At the harmonic transition-state theory on RPBE//rev-vdW-DF2 level, Mo(NH)(OH)Cl_ads → Mo(OH)Cl_ads + NH_ads on Mo2N(001) (β phase, Mo/N surface termination) (remark: a much lower path may exist) shows a log10(k1/s⁻¹), forward step, T = 200 °C of -1.3, a log10(k1/s⁻¹), forward step, T = 300 °C of 1.1, a log10(k1/s⁻¹), forward step, T = 400 °C of 2.8 and a log10 kb (s⁻¹ per site, unit coverages) at 300 °C of 2.4.

According to harmonic transition-state theory on r²SCAN+rVV10//rev-vdW-DF2, the reaction HCOOH* + Br* → HCOO* + HBr* on Mo(110) (remark: the same calculation in rev-vdW-DF2 missed its lab check on barriers) has a log₁₀(k1/s⁻¹), forward step, per site with θ = 1 for each adsorbed reactant, T = 200 °C of -2.4, a log₁₀(k1/s⁻¹), forward step, per site with θ = 1 for each adsorbed reactant, T = 300 °C of 0.3, a log₁₀(k1/s⁻¹), forward step, per site with θ = 1 for each adsorbed reactant, T = 400 °C of 2.2 and a log10 kb (s⁻¹ per site, unit coverages) at 300 °C of 12.1.

At the harmonic transition-state theory on optB88-vdW//rev-vdW-DF2 level, the reaction Ru(chd)(CO)* → Ru(CO)* + chd* on Ru(10-11) (chd: 1,3-cyclohexadiene) (remark: the same calculation in rev-vdW-DF2 missed its lab check on barriers; close to its periodic image, so may depend on the cell's size; the barrier may be too low, as DFT didn't follow the whole path; DFT didn't follow the whole path) shows a log10(k1/s⁻¹), forward step, T = 200 °C of -0.2, a log10(k1/s⁻¹), forward step, T = 300 °C of 2.1, a log10(k1/s⁻¹), forward step, T = 400 °C of 3.7 and a log10 kb (s⁻¹ per site, unit coverages) at 300 °C of 2.8.

According to harmonic transition-state theory on r²SCAN+rVV10//rev-vdW-DF2, cyclo[C(O)CCHCH2CCHCHCH2]_ad + O_ad → cyclo[C(O)CCHCHCCHCHCH2]_ad + OH_ad on the (211) surface of Rh (remark: the same calculation in rev-vdW-DF2 missed its lab check on barriers; the slab's lower magnetic state isn't used) has a log₁₀(k1/s⁻¹), forward step, per site with θ = 1 for each adsorbed reactant, T = 200 °C of 1.3, a log₁₀(k1/s⁻¹), forward step, per site with θ = 1 for each adsorbed reactant, T = 300 °C of 3.2, a log₁₀(k1/s⁻¹), forward step, per site with θ = 1 for each adsorbed reactant, T = 400 °C of 4.6 and a log10 kb (s⁻¹ per site, unit coverages) at 300 °C of -1.8.

At the harmonic transition-state theory on optB88-vdW//rev-vdW-DF2 level, the loss of one H atom from adsorbed C2H4 to the Ir(111) surface, leaving CH2CH* and H*, at a CH3C precoverage of 3.9 per nm² (supercell area of 1.03 nm²) (remark: the same calculation in rev-vdW-DF2 missed its lab check on clean surfaces' barriers) shows a log10(k1/s⁻¹), forward step, T = 200 °C of 7.6, a log10(k1/s⁻¹), forward step, T = 300 °C of 8.5, a log10(k1/s⁻¹), forward step, T = 400 °C of 9.1 and a log10 kb (s⁻¹ per site, unit coverages) at 300 °C of 7.3.

According to harmonic transition-state theory on optB88-vdW//rev-vdW-DF2, the surface dissociation step C2H6(ad) → 2 CH3(ad) on nickel(111) (remark: the same calculation in rev-vdW-DF2 missed its lab check on barriers) has a log10(k1/s⁻¹), forward step, T = 200 °C of -10.8, a log10(k1/s⁻¹), forward step, T = 300 °C of -7.0, a log10(k1/s⁻¹), forward step, T = 400 °C of -4.3, a log10 kb (s⁻¹ per site, unit coverages) at 300 °C of -4.0 and a log10 of the reactive uptake coefficient per gas-surface collision at T = 300 °C of -18.4.

According to harmonic transition-state theory on r²SCAN+rVV10//rev-vdW-DF2, *SiCl3I → *SiCl3 + *I on Mo3Si(110) (Si-terminated) (remark: the same calculation in rev-vdW-DF2 missed its lab check on barriers; an adsorbed state has a lower form, perhaps behind a barrier; DFT didn't follow the whole path) has a log10(k1/s⁻¹), forward step, T = 200 °C of 10.5, a log10(k1/s⁻¹), forward step, T = 300 °C of 10.8 and a log10(k1/s⁻¹), forward step, T = 400 °C of 11.1.

According to harmonic transition-state theory on rev-vdW-DF2, the reaction SiCl3I* → SiCl3* + I* on Si-terminated C54-TiSi2(111) precovered with 8.8 Si per nm² (1.36 nm² cell) (remark: this method missed its lab check on clean surfaces' barriers) has a log10(k1/s⁻¹), forward step, T = 200 °C of 8.2, a log10(k1/s⁻¹), forward step, T = 300 °C of 9.0, a log10(k1/s⁻¹), forward step, T = 400 °C of 9.5, a log10 kb (s⁻¹ per site, unit coverages) at 300 °C of 1.8 and a log10 of the reactive uptake coefficient per gas-surface collision at T = 300 °C of -3.9.